Calculated properties

Formula, Case, Theory, Remark, Bond length Zn-C [Å], Shortest bond length Zn-S (to the surface) [Å], Longest bond length Zn-S (to the surface) [Å], Height above the adsorbate-free surface's top heavy atom [Å]
"zb-ZnS(110) with one H2S per outermost Zn, 1/3 dissociated into SH + H", "Zn atom (in C2H5Zn; bonded to C, and to 3 S of the surface) of the adsorbed product of the step S-H* + ZnEt2 → S-ZnEt* + C2H6, at a coverage of 0.82/nm²", r²SCAN+rVV10, "the surface is metastable, as it has a lower form; the product may have lower forms", 1.97, 2.39, 2.48, 0.1